We ran DFT (PBE) on MgNd3 [Pm-3m, cubic] and found that its V/N is 32.1 Å^3/atom.
When CaC2 [Cmc2_1, orthorhombic] is calculated with r2SCAN meta-GGA, the magnetization M is 0.00 μB per atom.
We ran r2SCAN meta-GGA on WCaBa2H6 [Fm-3m, cubic] and found that its modulus of rigidity is 26.5 GPa and its E-modulus is 68.9 GPa.
We ran DFT (PBE) on Zn3Gd [Pnma, orthorhombic] and found that its modulus of rigidity is 33.7 GPa and its E-modulus is 87 GPa.
When PdCs2Br4 [P4/mmm, tetragonal] is calculated with HSE06 hybrid DFT, the calculated smallest valence-to-conduction band separation at the same k-point is 2.82 eV.
We ran HSE06 hybrid DFT on SO3 [P2_1/c, monoclinic] and found that its calculated smallest valence-to-conduction band separation at the same k-point is 7.59 eV.
We ran r2SCAN+rVV10 on PbAs2O6 [P-31m, trigonal] and found that its modulus of rigidity is 63 GPa and its E-modulus is 164 GPa.
We ran r2SCAN meta-GGA on GaBeGd [P6_3/mmc, hexagonal] and found that its magnetization M is 2.46 μB per atom.
When OsV [Pm-3m, cubic] is calculated with r2SCAN meta-GGA, the modulus of rigidity is 142 GPa and the E-modulus is 367 GPa.
When Ca2Rh3As [R-3m] is calculated with linear response in PBEsol, the λ_ep is 0.41.
When Bi9Mn7Gd2 [P-3m1, trigonal] is calculated with r2SCAN+rVV10, the calculated bandgap is 0.00 eV.
When Th2CF2 [R-3m, rhombohedral] is calculated with r2SCAN+rVV10, the E_compound − E_competing phases is 31 meV/atom and the electronic density of states at the Fermi level N(E_F) is 0.31 per eV per atom.